Simulation summary

We ran r2SCAN on Co substituting for Cu at the (101)[010] symmetric tilt grain boundary in θ-CuAl2 (most stable site, one solute atom per 0.92 nm²) (remark: a lower structure of the clean boundary exists) and found that its shortest Co-Al distance from the solute is 2.32 Å, its shortest Co-Cu distance from the solute is 2.43 Å, its Bader charge of the Co solute is -3.69 e and its Voronoi volume of the Co solute is 11.3 Å³.

We ran r2SCAN on the Σ3 (111)[1-10] symmetric tilt CSL boundary in CsCl-type RhAl with Al substituted by Co (most stable solute configuration, Γ = 1/0.61 atoms/nm²) and found that its shortest Co-Al distance from the solute is 2.28 Å, its shortest Co-Rh distance from the solute is 2.56 Å, its Hirshfeld magnetic moment of the Co solute is 1.98 μB and its Voronoi volume of the Co solute is 13.8 Å³.